When C2 Cu1 N2 Se2 [P-1, #2] is calculated with rVV10 (remark: without LO-TO splitting), the top zone-centre optical mode is 2088 cm-1.
When Cu2CdSiSe4 [Pmn21] (+4.5% shear strain between [100] and [001]) is calculated with HSE, the computed minimum direct band gap is 1.555 eV, the strain energy per atom is 3.238 meV atom⁻¹ and the shear component of the stress tensor is 1.008 GPa.
When Ba1 Sb1 Sr1 [P4/nmm, #129] is calculated with HSE, the electronic DOS in a window of about ±0.2 eV centered on the Fermi energy is 1.371 states/eV per atom.
When Ca1 Ge1 Hf1 O5 [C2/c, #15] (biaxially strained by +2% in the (001) plane) is calculated with GGA-PBEsol (remark: without LO-TO splitting), the top zone-centre optical mode is 839 cm-1.
When Ca3MgPNI2 [Pm] is calculated with PET-MAD-S 1.6+D3(BJ) (machine-learned potential) (remark: without LO-TO splitting), the top zone-centre optical mode is 444 cm-1.
We ran PBEsol+SOC on Ga2 Mn1 Ni3 [P-3m1, #164] (+1.5% biaxial (0001) strain at constant perpendicular cell length) and found that its magnetization M is 0.66 μB/atom.
When Cd3 Mg2 S3 Te2 [R3m, #160] is calculated with PET-OMat-S (machine-learned potential), the average volume per atom is 29.0 Å^3/atom.
When Al1 As2 Ga3 Sb2 [Cmm2, #35] is calculated with r²SCAN (remark: doubtful), the electron effective mass is 0.14 m0.
When 1T-niobium diselenide (+0.75% axial strain in the [1-100] direction) is calculated with GFN1-xTB (tight binding), the electronic DOS in a window of about ±0.2 eV centered on the Fermi energy is 1.221 states/eV per atom and the average band velocity magnitude at EF is 2.017 10⁵ m/s.
When Au1 Bi1 Cs1 K1 [Ama2, #40] is calculated with HSE, the shear modulus (VRH average) is 4.77 GPa, the E_Hill is 12.79 GPa, the highest zone-center phonon frequency of the computed cell is 147.4 cm-1, the mixing enthalpy with respect to Cmcm Cs2AuBi and Cmcm K2AuBi is 15.24 meV atom⁻¹, the isotropic Poisson ratio (VRH) is 0.341 and the longitudinal wave speed cL in a polycrystal is 1.842 km/s.
When Ca5 S1 Se4 [Immm, #71] is calculated with r²SCAN, the ρ is 3.552 g cm⁻³, the mean nearest-neighbor separation is 2.928 angstrom, the lattice parameter along the a axis is 4.167 angstrom, the lattice parameter b is 5.900 angstrom, the length of lattice vector c is 20.85 angstrom and the mean Ca-site bond distance (CN = 6) is 2.949 angstrom.
When Pt1 Ru1 W2 [P4/mmm, #123] is calculated with GGA-PBEsol, the basal-plane ρλ is 8.403 10⁻¹⁶ Ω m², the bulk resistivity × MFP, c direction is 9.198 10⁻¹⁶ Ω m², the isotropic Poisson ratio (VRH) is 0.268, the longitudinal wave speed cL in a polycrystal is 5.561 km/s, the polycrystalline shear wave velocity is 3.132 km/s and the ΘD (elastic) is 423.0 K.
We ran HSE on Al1 Zr2 [I4/mcm, #140] (remark: without LO-TO splitting) and found that its top zone-centre optical mode is 363 cm-1.
When Mg3 O5 Zn2 [R-3m, #166] is calculated with HSE, the lowest optical phonon frequency at Γ (imaginary shown as negative) is 94.55 cm-1.
When Ge1 I6 Tl1 Y1 [P312, #149] is calculated with MS-PBEl, the average volume per atom is 46.3 Å^3/atom.
When MoPt2-type VPt2 [Immm, #71] (biaxially strained by -2.25% in the (010) plane) is calculated with MEAM (force field) (remark: without LO-TO splitting), the top zone-centre optical mode is 285 cm-1.
When Al6 As3 P1 Sb2 [P3m1, #156] is calculated with GGA-PBEsol (remark: without LO-TO splitting), the top zone-centre optical mode is 428 cm-1.
When Cs1 Mg1 Rb1 Se2 [I-4m2, #119] is calculated with DFT-LDA, the average volume per atom is 34.0 Å^3/atom.
We ran r²SCAN on Ir1 Sr2 Zn1 [R3m, #160] and found that its electrical resistivity at 300 K is 22.1 μΩ-cm.
When Hf3TiP4 [P3m1] is calculated with MACE-MPA-0 (machine-learned potential), the ΔEf is -1.25 eV/atom.
When CaAl2O4 [Fd-3m] is calculated with GGA-PBEsol, the static dielectric constant is 9.9.
We ran PET-MAD-S 1.6 (machine-learned potential) on Al2 As1 Ga1 P2 [I-4m2, #119] (under uniaxial strain of +4.5% in the [110] direction, other dimensions fixed) and found that its strain energy per atom is 15.00 meV atom⁻¹ and its stress along the uniaxial loading direction (positive for tension) is 4.968 GPa.
We ran MACE-MPA-0 (machine-learned potential) on Co1 La1 Si1 [I4_1md, #109] and found that its lowest optical phonon frequency at Γ (imaginary shown as negative) is 45.27 cm-1.
We ran GGA-PBEsol on Pt1 Ta1 [P4/nmm, #129] (biaxially strained by +1.5% in the (100) plane) and found that its electronic DOS in a window of about ±0.2 eV centered on the Fermi energy is 0.461 states/eV per atom, its average band velocity magnitude at EF is 5.669 10⁵ m/s, its strain energy per atom is 5.276 meV atom⁻¹ and its mean in-plane stress σ∥ (positive = tensile) is 3.299 GPa.
When SrMgS4 [I222] is calculated with r²SCAN, the computed band gap Eg is 2.07 eV.
When Cl3 F3 Ga1 Tl1 [P1, #1] is calculated with GGA-PBEsol, the shear modulus (VRH average) is 15.94 GPa, the E_Hill is 38.59 GPa, the highest zone-center phonon frequency of the computed cell is 501.4 cm-1, the mixing enthalpy with respect to R-3 TlGaF6 and R-3 TlGaCl6 is 25.35 meV atom⁻¹, the isotropic Poisson ratio (VRH) is 0.211 and the longitudinal wave speed cL in a polycrystal is 3.018 km/s.
We ran HSE on Sr4 Te3 [R-3m, #166] (under 1.5 GPa pressure) and found that its average volume per atom is 39.2 Å^3/atom.
When Ag1 Al1 Cu2 O4 [I-42m, #121] is calculated with rVV10 (remark: doubtful: it includes the strain energy of another functional's geometry), the ΔEf is -1.27 eV/atom.
When Ca1 In1 La2 N1 [P4/mmm, #123] is calculated with GGA-PBEsol, the electronic DOS in a window of about ±0.2 eV centered on the Fermi energy is 0.496 states/eV per atom, the shear modulus (VRH average) is 43.52 GPa, the E_Hill is 107.2 GPa, the single-crystal elastic constant C11 is 137.2 GPa, the single-crystal elastic constant C12 is 35.71 GPa and the single-crystal elastic constant C13 is 37.81 GPa.
We ran MACE-MPA-0 (machine-learned potential) on Cl6 Ge1 Rb1 Sc1 [P312, #149] (biaxially strained by -2.25% in the (10-10) plane) and found that its strain energy per atom is 1.808 meV atom⁻¹ and its mean in-plane stress σ∥ (positive = tensile) is -0.398 GPa.
We ran PET-MAD-S 1.6 (machine-learned potential) on I2 Li1 Rb1 [Cmcm, #63] and found that its ΔEf is -1.68 eV/atom.
When MgAgAuGeS4 [I-4] is calculated with RS-DDH+SOC, the computed band gap Eg is 1.84 eV.